NbW<sub>3</sub> (Immm), under 6 GPa by DFT (r2SCAN) => maximum first-shell W–neighbour separation r<sub>max</sub> 2.769 Å, volumetric strain -2.034 %